{"formula": "rock-salt SrPo", "xc": "DFT-HSE06", "computed Eg^dir [eV]": 2.33}